Simulation summary

According to r2SCAN + T-matrix and Boltzmann transport, a Rh_Zn center in ZnO (neutral charge state, spin moment 3 μB, defect density 1×10²⁰ cm⁻³, orientationally averaged) (remark: this method missed its lab check; leaves out scattering by the defect's spin or reorientation) has a phonon thermal conductivity at room temperature with the defect's mass mismatch but unchanged force constants of 43.6 W/m-K and a lattice thermal conductivity at room temperature with defect scattering from force-constant changes only of 34.2 W/m-K.
At the r2SCAN with semicore states level, an O atom (bonded to 2 In and 2 Zn at 1.92 to 2.10 Å) in amorphous In-Zn oxide (In:Zn = 1:3) (defect-free, quenched sample 5) (remark: such values missed their lab check; a learned potential made the glass) shows a C_Q(¹⁷O) of 1.97 MHz.
According to rev-vdW-DF2, the reaction Al(N(CH3)2)(acac)* → Al(acac)* + N(CH3)2* on Al/Ru-terminated RuAl(110) (acac: acetylacetonate) has a breaking Al-N bond distance at the TS of 2.48 Å, a magnitude of the imaginary frequency at the transition state in the rigid-slab approximation of 114 cm-1, a net Bader charge of the adsorbate at the transition state of 0.31 e and a zero-point energy contribution to the forward activation barrier of -0.05 eV.
At the PBEsol level, the band of the O-H stretch of hydrogen-bonded OH bonded to Hf and Si (one mode per cell) at the reacting site after the step O-Hf(C5H5)(OH)2* + H2O → O-Hf(OH)3* + CpH (earlier: HfCp(NMe2)3 binds at O-H and loses NMe2 as HNMe2, then H2O replaces the grafted group's NMe2 with OH, releasing HNMe2 (twice)) on α-cristobalite SiO2(101) with 4.9 single silanols per nm² (1.6 nm² cell) (remark: not checked against measurements; the product may have lower forms; rough, from few k-points) shows an in-plane IR intensity per cell (x + y) of 310 km/mol.
At the HISS level, P on Si's site next to a vacancy of N in β-Si3N4 (P63/m) (on the N site with 3 Si neighbours at a mean 1.74 Å, net spin 0 μB at charge +2 and 1 μB at charge +1) (remark: one charge is never the lowest (negative U); one vibration describes it poorly; such values missed their lab check) shows a mean number of phonons emitted (Huang–Rhys factor) on relaxing in charge state +2 from the charge +1 geometry of 41, an effective phonon frequency ħΩ for charge state +2 in the +2/+1 configuration coordinate diagram of 48 meV, a mean number of phonons emitted (Huang–Rhys factor) on relaxing in charge state +1 from the charge +2 geometry of 27, an effective phonon frequency ħΩ for charge state +1 in the +2/+1 configuration coordinate diagram of 32 meV and an emission FWHM at 0 K for electron capture in charge state +2 of 0.41 eV.
According to r2SCAN, bulk diffusion of Ar in fcc Rh (remark: this method missed its lab check) has a ΔE_sub of Ar relative to the most stable Ar state there of 0.00 eV and an energy of the Ar_Rh–V_Rh pair relative to the most stable Ar state there of 0.36 eV.
According to r2SCAN+rVV10//rev-vdW-DF2, the reaction N2* → 2 N* on Al-terminated Ni2Al3(10-11) (remark: not checked against measurements) has a reaction energy with each species adsorbed separately of -3.42 eV.
According to ωB97X-D3(BJ), the reactant complex of the gas-phase abstraction Rh(Me-amd)(CO)2 + CH3 → Rh(CH3NC(CH2)NCH3)(CO)2 + CH4 (doublet; Me-amd: N,N'-dimethylacetamidinate) has an interatomic distance R(C-H) for the bond cleaved during the reaction of 1.10 Å, a Mayer bond order for the carbon–hydrogen bond that undergoes cleavage in the reaction of 0.93, a C–H separation for the bond created by the reaction of 2.84 Å and a Mayer bond order (MBO) of the C–H bond created during the reaction of 0.03.
At the RPBE at r2SCAN's lattice level, Hf on Al's site next to interstitial N in wurtzite AlN (P63mc) (charge 0, Cs symmetry) shows a N-N bond distance at the defect site of 1.500 Å.
According to r2SCAN, a Ga_Si center in orthorhombic IrSi (Pnma) has a net Bader charge of gallium of 0.71 e, a Ga site moment, m(Ga) of 0 μB, a relaxation volume of 2.1 Å^3, a d_min(Ga-Ir) of 2.53 Å and a d_min(Ga-Si) of 2.72 Å.
At the PBEsol on HSE06 geometries level, Nb on Hf's site next to Sc on Hf's site in monoclinic HfO2 (P21/c) (charge -1, spin 1/2, about C1 symmetry, nucleus: Nb with 7 O at 1.96 to 2.28 Å, part of the defect and with the most spin) (remark: transition-metal guests' couplings missed their lab check; much of the isotropic part may be the PAW potential's error; the PAW potential put a test molecule's isotropic part far off; the orbital term is left out, and may be large) shows an A_iso(⁹³Nb) of -132 MHz.
According to r2SCAN with HSE06 band edges, a Bi_B center in c-BN (optimal growth conditions for doping, Bi at 0 eV and B at -1.6 eV on a chemical-potential scale where the pure elements are 0) (remark: not converged with the cell's size; not checked against measurements) has a defect formation energy ΔHD,q (q = +1, EF = EV) of 12.77 eV, a defect formation energy ΔHD,q (q = 0, EF = EV) of 16.73 eV and a formation energy (EF = Eg/2) of 15.66 eV.
According to r2SCAN with semicore states, an O atom (bonded to 4 Zn at 1.91 to 2.14 Å) in amorphous indium zinc oxide with an atomic In:Zn ratio of 1:5 (non-defective cell, melt-quench realization 5) (remark: such values missed their lab check; a learned potential made the glass) has a C_Q(¹⁷O) of 2.86 MHz.
At the r2SCAN level, Co_W at the (114)[1-10] symmetric tilt grain boundary in C11b WSi2 (solute swapped for a W atom 1.1 Å from the plane of the boundary, one per 0.82 nm² of boundary area) (remark: not checked against measurements) shows a solute segregation energy, referenced to a substitutional site in bulk WSi2 (negative values favour segregation) of -1.81 eV.
According to DLPNO-CCSD(T)/CBS//B3LYP-D4 plus ωB97M-V/SMD solvation, the reaction in water in which HO2⁻ oxidizes the Si-H bond of SiH(GeH3)(OH)-H (a molecular model of SiGe) (stepwise oxidation mechanism, 3 additional explicit waters, etchant concentration 1 mol/L) (remark: this method missed its lab check; the change with temperature is unreliable) has a base-10 logarithm of the per-bond Eyring rate in s⁻¹ at 80 °C and an etchant concentration of 1 mol L⁻¹ of 5.2.
At the r2SCAN ΔSCF level, an O atom (neighbours Ga at 1.82 Å (which has 4 O), Ga at 1.85 Å (4 O), In at 2.16 Å (6 O); 3.89 Å from the defect) at an O vacancy (charge +2; the missing O was bonded to 1 In and 2 Ga; nearest metals Ga at 2.1 Å, Ga at 2.2 Å, In at 2.9 Å, In at 3.3 Å and Ga at 3.4 Å) in amorphous indium gallium oxide with an atomic In:Ga ratio of 1:2 (remark: not checked against measurements; a learned potential made the glass; without the cell's charged background, about 0.2 eV higher per unit of positive charge) shows an O 1s core-level binding energy shift relative to the O average in the defect-free film of 0.53 eV.